DFT results

Within r2SCAN+rVV10, monoclinic Rb3Tb2DyTe6 (C2/m) is found to have a V/N of 37 A^3/atom.
Within r²SCAN, Ti12ZnAl3 (P4/mmm) is found to have a V/N of 16 A^3/atom.
Within r²SCAN, tetragonal DyYCu2O2Se2 (P4mm) is found to have a V/N of 16 A^3/atom.
Na3LiBi2O6 (C2/m) was studied in r²SCAN, where its V/N equals 13 A^3/atom.
Within r²SCAN, monoclinic Zr5NbN6 (C2/m) is found to have a V/N of 12 A^3/atom.
tetragonal Ag2ZrIn (P4mm) was studied in r²SCAN, where its V/N equals 20 A^3/atom.
tetragonal Hf4NiSi (P4/mcc) was studied in r²SCAN, where its V/N equals 18 A^3/atom.
Within r2SCAN+rVV10, monoclinic ZrVTe4 (C2/m) is found to have a V/N of 28 A^3/atom.
Within r²SCAN, Ra2BiTaO6 (R-3) is found to have a V/N of 16 A^3/atom.
monoclinic Th4BTe2Se (P2/m) was studied in r2SCAN+rVV10, where its V/N equals 28 A^3/atom.
monoclinic CrOF (P2_1/c) was studied in r2SCAN+U, where its V/N equals 10 A^3/atom.
Within r²SCAN, orthorhombic V12FePt3 (Pmmm) is found to have a V/N of 13 A^3/atom.